compound	symmetry	system	theory	remark	result
IrCoGe$_{4}$	P4/mmm, No. 123	-	OFR2	-	N(E) within ~0.2 eV of E$_{F}$ 0.403 states/eV per atom
Ti$_{3}$Nb$_{13}$	Amm2, No. 38	scandium-on-niobium substitution (Sc$_\text{Nb}$) (site 3 of 7), on 1 of 26 sublattice sites	HSE06	doubtful: the cells may differ in a second way, such as a distortion that only some of them made, so their differences needn't come from the stated change	N(E) within ~0.4 eV of E$_{F}$ 1.040 states/eV per atom
Sr$_{2}$HFCl$_{2}$	P$\bar{4}$m2, No. 115	bromine-on-chlorine substitution (Br$_\text{Cl}$), on 1 of 16 sublattice sites	r2SCAN	-	substitution energy E$_{sub}$ 0.54 eV
Co$_{7}$Ge$_{3}$Si	P3m1, No. 156	copper-on-cobalt substitution (Cu$_\text{Co}$) (next to 6 Co, 2 Ge and 3 Si), on 1 of 21 sublattice sites	r²SCAN+rVV10	doubtful	total magnetization of the cell 17.9 Bohr magnetons
BaPr$_{2}$CuO$_{5}$	P4/mbm, No. 127	-	PBEsol	-	lattice constant a 6.577 angstrom; unit cell dimension c 5.811 angstrom
Zr$_{2}$AgIn	P4/mmm, No. 123	-	r2SCAN	-	atomic volume 20.8 Å^3/atom
KMnCl3	I4/mcm	neutral Mn vacancy, 30-atom cell	LDA	-	calculated largest spacing between adjacent energy levels near the Fermi level 0.474 eV; calculated electronic gap between occupied and empty levels 0.000 eV
Cu3Au-type PdCu$_{3}$	-	tantalum-on-copper substitution (Ta$_\text{Cu}$), on 1 of 24 sublattice sites	N12	-	N(E) within ~0.4 eV of E$_{F}$ 0.285 states/eV per atom